3R-MoSe2 (R3m): theory against experiment

Lattice constant c. Calculations give 18.98 Å with PBE+D3(BJ), 19.62 Å with HSE06+D3, 19.46 Å with rev-vdW-DF2, 19.45 Å with r²SCAN+D3(BJ), 19.6 Å with r²SCAN+rVV10 and 19.6 Å with rVV10. In the lab it is 19.392 Å (3R).

Lattice constant a. Calculations give 3.284 Å with PBE+D3(BJ), 3.266 Å with HSE06+D3, 3.36 Å with rVV10, 3.308 Å with r²SCAN+rVV10, 3.307 Å with rev-vdW-DF2 and 3.305 Å with r²SCAN+D3(BJ). Measurements give 3.292 Å (3R) and 3.296 Å (3R).